{"compound": "gaseous LaF⁺", "system": "doublet, cation of: lanthanum monofluoride", "method": "ωB97X-D3(BJ)", "zero-point energy correction [eV]": 0.037, "harmonic vibrational wavenumber [cm^-1]": 600}
{"compound": "DB_N (Si–N–Si site) in the vicinity of the SiO2-on-Si3N4 interface", "system": "0.4 Å into the amorphous Si3N4 from interface 1", "method": "HSE06", "remark": "one site in one model; shallow levels aren't counted", "preferred charge state for a Fermi level at the valence band top of amorphous Si3N4 [e]": 0.00, "equilibrium charge state at E_F = E_C in a-Si3N4 [e]": -1}
{"compound": "α-cristobalite SiO2(101) with 4.9 single silanols per nm²", "system": "C atom (in a molecule with no bond to the surface; bonded to 2 H and 2 C; one of 2 alike) of intact adsorbed (benzene)(1,3-cyclohexadiene)ruthenium, coverage 0.61 per nm²", "method": "PBEsol ΔSCF on r²SCAN+rVV10 geometries", "remark": "not checked against measurements", "core-level C 1s binding-energy shift (relative to C bonded to 2 H and 2 C in gaseous Ru(C6H6)(chd)) [eV]": 0.22}
{"compound": "trifluoroacetylacetone (enol) adsorbed on hydroxylated monoclinic HfO2(-111), with 2.3 terminal OH and 2.3 bridging OH per nm²", "system": "coverage 0.76 per nm², intact", "method": "r²SCAN+rVV10", "remark": "at best metastable, as a reacted form is lower in r2SCAN+rVV10", "sum of the net atomic Bader charges over the adsorbate [e]": -0.22, "adsorption-induced change in vacuum level, ΔE_vac [eV]": -0.32}
{"compound": "single Si atom adsorbed on the distorted bare (100) surface of cubic TaN", "method": "r²SCAN+rVV10", "remark": "not checked against measurements; the adatom is metastable, as it's lower once it enters or rearranges the surface; the slab's magnetism may be an artefact; a soft, vacancy-free slab, unlike the real crystal", "E_ads (vs. isolated atom, negative = bound) [eV]": -4.640}
{"compound": "W segregated at the fcc Ir Σ5 (210)[001] symmetric tilt GB", "system": "substituting for Ir, 6.05 solute atoms per nm²", "method": "PBEsol + Landauer transport", "remark": "the same calculation in r2SCAN missed its lab check on pure metals' clean boundaries; may not be converged", "additional specific resistance due to the solute [fΩ m²]": 0.542, "specific resistance [fΩ m²]": 0.990, "mean electron reflectivity [%]": 67.1, "area-normalised Landauer conductance, G/A [×10¹⁵ S/m²]": 0.6784}
{"compound": "near-interfacial oxygen vacancy in the SiO2/GaN(1-100) system", "system": "2.2 Å into the amorphous SiO2 from interface 2, at a site bonded to 2 Si", "method": "HISS", "remark": "one site in one model; the same calculation in HSE06 missed its lab check", "effective Hubbard correlation energy U of the defect at charge +1 [eV]": 0.03}
{"compound": "low-density amorphous structure of InGaZnO4 at 5.24 grams per cubic centimetre", "system": "11 O atoms (those within 4 Å of the defect) at interstitial H (charge -1; as H on metal; nearest metals In at 1.9 Å, In at 2.1 Å, Ga at 3.1 Å, Zn at 3.3 Å and Zn at 3.5 Å)", "method": "r2SCAN", "remark": "not checked against measurements; a learned potential made the glass; usually not the lowest form at this charge; without the cell's charged background, about 0.2 eV higher per unit of positive charge", "mean initial-state chemical shift in O 1s binding energy with respect to the same sites in the defect-free host [eV]": -0.19}